Within DFT-r2SCAN, tetragonal Hf4CoBi2 (space group I4/mcm, No. 140) is found to have a magnetic moment of 0.0 μB/atom.